Crystal; Space group; System; Functional; Mean atomic volume [Å3/atom]
orthorhombic Sc₂InN₃; Immm; +1% uniaxial strain along [100]; r2SCAN; 12.0
rhombohedral RbCrF₆; R-3; -2.4% biaxial strain in the (0001) plane; MACE-MPA-0 (machine-learned potential); 18.6
Ti6InBi; P-6m2; -; r2SCAN; 18.3
tetragonal ordered Mg₀.₅Cd₀.₅Te; P-4m2; -1.2% biaxial strain in the (001) plane; HSE06; 34.2